First-principles data

alpha-quartz SiO2 [P3221], As on Si's site next to P on Si's site, charge +1, spin 1/2, about C1 symmetry, nucleus: As with 4 O at 1.72 to 2.01 Å, part of the defect and with the most spin by HSE06 hybrid DFT (remark: this charge is never the stable one) => ⁷⁵As nuclear quadrupole coupling constant -103 MHz, nuclear quadrupole coupling asymmetry η 0.17, N↑ − N↓ in the atom's Voronoi cell 0.388 electrons, l = 0 projected spin population in the atom's PAW sphere 0.184 electrons, l = 1 component of the spin population in the atom's PAW sphere 0.100 electrons, integrated d spin density inside the atomic PAW sphere 0.007 electrons
wurtzite AlN, substitutional As impurity at the N site (As_N), charge +1, spin 1/2, about C3v symmetry, nucleus: As with 4 Al at 2.27 to 2.47 Å, part of the defect and with the most spin by r2SCAN on HSE06 geometries => ⁷⁵As nuclear quadrupole coupling constant 297 MHz, N↑ − N↓ in the atom's Voronoi cell 0.473 electrons
zinc-blende GaAs, gallium–arsenic divacancy (V_Ga–V_As), charge +1, spin 1/2, about Cs symmetry, nucleus: As with 3 Ga at 2.45 Å, with the most spin by r2SCAN on HSE06 geometries (remark: sensitive to the k-mesh; rough, as it's sensitive to the k-mesh) => ⁷⁵As nuclear quadrupole coupling constant 61.5 MHz
sapphire (Al2O3), substitutional As impurity at the Al site (As_Al), charge +1, spin 1/2, about C3 symmetry, nucleus: As with 6 O at 1.93 to 2.00 Å, part of the defect and with the most spin by DD-PBE0 on HSE06 geometries (remark: this charge is never the stable one) => ⁷⁵As nuclear quadrupole coupling constant 8.84 MHz, N↑ − N↓ in the atom's Voronoi cell 0.281 electrons
4H-SiC [P6_3mc, No. 186], complex formed by a C vacancy and a substitutional As impurity at the Si site (V_C–As_Si), 4H polytype, charge +2, spin 1/2, on the hexagonal site of C and the hexagonal site of Si, about C3v symmetry, nucleus: As with 3 C at 1.95 Å, part of the defect and with the most spin by r2SCAN on HSE06 geometries => ⁷⁵As nuclear quadrupole coupling constant -78.3 MHz, N↑ − N↓ in the atom's Voronoi cell 0.222 electrons
baddeleyite-type HfO2, substitutional As impurity at the O site (As_O), charge +2, spin 1/2, on the O site with 3 Hf at a mean 2.08 Å, about C1 symmetry, nucleus: As with 1 O at 1.91 Å and 3 Hf at 2.56 to 2.83 Å, part of the defect and with the most spin by HSE06 hybrid DFT (remark: this charge is never the stable one) => ⁷⁵As nuclear quadrupole coupling constant -377 MHz, nuclear quadrupole coupling asymmetry η 0.81, N↑ − N↓ in the atom's Voronoi cell 0.518 electrons, l = 0 projected spin population in the atom's PAW sphere 0.013 electrons, l = 1 component of the spin population in the atom's PAW sphere 0.295 electrons, integrated d spin density inside the atomic PAW sphere 0.010 electrons
hexagonal GaN, substitutional As impurity at the N site (As_N), charge +1, spin 1/2, about C1 symmetry, nucleus: As with 4 Ga at 2.28 to 2.36 Å, part of the defect and with the most spin by DD-PBE0 on HSE06 geometries => ⁷⁵As nuclear quadrupole coupling constant 225 MHz, N↑ − N↓ in the atom's Voronoi cell 0.374 electrons